{"compound": "InGa2As3", "space_group": "Imm2", "system": "+1% biaxial strain in the (010) plane", "method": "r2SCAN", "lowest zone-centre optic mode frequency (negative when imaginary) [cm^-1]": 64.02}
{"compound": "ordered WS0.25Se1.75", "space_group": "P3m1, #156", "system": "(0001) biaxial strain, ε_∥ = +2%, ε_⊥ = 0", "method": "GFN1-xTB (tight binding)", "strain energy per atom [meV per atom]": 9.474, "half-trace of the in-plane stress tensor (compression negative) [GPa]": 3.908}
{"compound": "Ti3Pt", "space_group": "Pm-3n", "system": "-1.5% uniaxial strain along [111]", "method": "PBE", "electronic density of states near the Fermi level (within about 0.2 eV) [states/eV per atom]": 1.234, "strain energy per atom [meV per atom]": 1.790, "applied uniaxial stress (σ > 0 for tension) [GPa]": -2.178}
{"compound": "In2ScAlO6", "space_group": "P-6m2, #187", "method": "r2SCAN", "G_VRH [GPa]": 75.82, "VRH Young's modulus [GPa]": 200.3, "C11 [GPa]": 286.1, "C12 [GPa]": 168.3, "C13 [GPa]": 119.9}
{"compound": "In2GaP3", "space_group": "P3m1, #156", "method": "revPBE", "theoretical lowest direct bandgap [eV]": 0.516}
{"compound": "Sm2O2Te", "space_group": "I4/mmm, #139", "method": "r2SCAN", "total magnetic moment per atom [μB/atom]": 2.01}
{"compound": "ordered In0.5Al0.5Se0.5Te0.5", "space_group": "P3m1, #156", "method": "rev-vdW-DF2", "lattice constant a [Å]": 4.056, "cell parameter along the c axis [Å]": 17.12, "density ρ [g cm⁻³]": 4.744, "mean distance to the closest neighbouring atom [Å]": 2.663, "minimum distance from Se to its nearest neighbors [Å]": 2.561, "maximum first-shell bond length around selenium [Å]": 2.678}
{"compound": "WSeTe", "space_group": "P-6m2, #187", "system": "under biaxial strain of +3% in the (0001) plane", "method": "rev-vdW-DF2", "strain energy per atom [meV per atom]": 21.94, "half-trace of the in-plane stress tensor (compression negative) [GPa]": 4.908}